Computed values

[mBEEF] CrNbF6 [P4/mmm, #123], spin-unpolarized: density of states within about 0.2 eV of the Fermi level = 1.286 states/eV per atom, energy relative to the ferromagnetic start = 2991 meV per Cr atom
[DFT (r2SCAN)] CaCoSb2 [P4/nmm], at 4 GPa (remark: doubtful): orbital moment of the most magnetic element = 0.044 μB
[MACE-MPA-0 (machine-learned potential)] YSc4Ni5 [P4/mmm, #123]: volume = 17 Å³ per atom
[r2SCAN+rVV10] TaW4Cr4 [I4/mmm, #139], pressure: 3 GPa: computed band gap = 0.0 eV
[DFT (r2SCAN)] Sr3RuO6 [C2/m]: density = 5.193 g/cm³, mean distance to the nearest neighbour = 2.090 Å, lattice constant a = 10.01 Å, lattice constant b = 5.875 Å, lattice constant c = 5.998 Å, β of the conventional cell = 123.5 °
[DFT (PBEsol)] GaLuO3 [R3m, #160]: density = 7.675 g/cm³, mean distance to the nearest neighbour = 2.071 Å, lattice constant a = 3.403 Å, lattice constant c = 18.94 Å, mean distance from the Lu site to its 5 nearest neighbours = 2.106 Å; vs experiment: GaLuO3 (phase not stated): density 8.8 g/cm³
[MACE-MPA-0 (machine-learned potential)] CuFe2Si [Fm-3m, #225]: lowest optical phonon at the zone centre (negative if imaginary) = 162.6 cm⁻¹
[DFT (r2SCAN)] CuGaOS [P2_1/c, #14]: computed smallest direct gap = 0.503 eV
[LAK] CsTiSe2 [C2/c], -3% biaxial strain in the (100) plane: magnetic moment = 0.2 μB per atom
[DFT (PBEsol)] Ag7Cu [P4/mmm, #123], (110) in-plane biaxial strain of +2%: volume = 16 Å³ per atom
[MS2] Zr4FeCo [I422, #97]: density of states within about 0.2 eV of the Fermi level = 0.836 states/eV per atom
[DFT (r2SCAN)] Na6Fe2O5 [Cm, #8] (remark: doubtful): hole mass (harmonic mean over directions) = 3.955 m_e
[DFT (PBEsol)] LiScTe2 [Pmma]: energy relative to the P-3m1 order = 60.50 meV/atom
[PET-MAD-S 1.6 (machine-learned potential)] Sn2GeSi5 [Imm2, #44]: volume = 24 Å³ per atom
[DFT (r2SCAN)] sodium bismuth titanate [R3, #146], (0001) in-plane biaxial strain of +2.4%: strain normal to the (0001) plane = -1.218 %
[revTPSS] CrMg6 [Fm-3m, #225] (remark: not the ground state): formation energy = 0.3 eV per atom